According to DFT (PBEsol), S substituting for Al at the Σ3 (111)[1-10] symmetric tilt grain boundary in CsCl-type NiAl (1.76 solute atoms per nm²) (remark: not checked against measurements) has a segregation energy at the most favourable site relative to the corresponding bulk NiAl site, negative if bound of -0.80 eV.
At the DFT (r2SCAN) level, Zn at the Cu Σ3 (112)[1-10] symmetric tilt GB (fcc) (replacing copper 1.1 Å from the grain-boundary plane, one solute atom for every 0.63 nm²) (remark: this method missed its lab check) shows an energy change on moving the solute from a substitutional site in bulk Cu to the segregation site of -0.01 eV.